Calculated properties

formula & case & theory & remark & core-level C 1s binding energy (from the vacuum level of the adsorbate-free surface, calibrated to one measured line) [eV] \\
\hline
(101)-oriented α-cristobalite SiO$_2$ with a single-silanol surface concentration of 4.9 × 10¹⁴ cm⁻² & C atom (in C4H11NSi; bonded to 3 H and Si) of the adsorbed product of the step O-SiMe2(NMe2)* + H → O-SiMe(NMe2)(CH2)* + H2 (earlier: SiMe2(NMe2)2 binds at O-H and loses NMe2 as HNMe2), coverage 0.61 per nm² & HSE06 ΔSCF on r2SCAN+rVV10 geometries & its lab check passed, but had no case like this; the product may have lower forms & 290.00 \\